DFT results

Task: estimate the HSE06 result for Ta2Hf2O9 [P2/m].
Answer: calculated band-gap energy 4.21 eV

Task: estimate the r2SCAN result for Ni4CoFe3 [I4/mmm].
Answer: calculated band-gap energy 0.00 eV

Q: What does HSE06 give for tetragonal TlInTe2 [I4/mcm]?
A: The calculated band-gap energy is 0.94 eV.
In experiments on it, the band gap is 0.86 eV (indirect).

Q: What does HSE06 give for BiPbTe4 [P-3m1]?
A: The calculated band-gap energy is 0.80 eV.

Q: What does r²SCAN+U give for WIrO6 [R-3]?
A: The calculated band-gap energy is 0.00 eV.

Q: What does HSE06 give for Sc2Mn5S8 [I-4m2]?
A: The calculated band-gap energy is 2.99 eV.

Q: What does r²SCAN+rVV10 give for gamma-iron(III) oxide-hydroxide [Cmc2_1]?
A: The calculated band-gap energy is 1.45 eV.

Task: estimate the HSE06 result for calcium nitride (Ca3N2) [R-3c].
Answer: calculated band-gap energy 1.72 eV
When Ca3N2 (α, anti-bixbyite, Ia-3) is measured, the band gap is 1.55 eV.

Q: What does r²SCANh give for Al6ZnMn2Sb6Te3 [R3]?
A: The calculated band-gap energy is 2.12 eV.

Q: What does r²SCAN+U give for HgCu2O2 [C2/m]?
A: The calculated band-gap energy is 0.78 eV.

Task: estimate the HSE06 result for ReVS4 [Pnma].
Answer: calculated band-gap energy 1.27 eV

Task: estimate the HSE06 result for BeZnSeS [R3m].
Answer: calculated band-gap energy 3.82 eV

Q: What does HSE06 give for GaNaTe2 [P3m1]?
A: The calculated band-gap energy is 0.00 eV.

Task: estimate the HSE06 result for GaSiPN4 [R3].
Answer: calculated band-gap energy 5.69 eV

Task: estimate the r²SCANh result for PtNiS2 [Pmna].
Answer: calculated band-gap energy 1.21 eV

Task: estimate the r²SCAN+rVV10 result for InZn2PSe2 [Imm2].
Answer: calculated band-gap energy 1.35 eV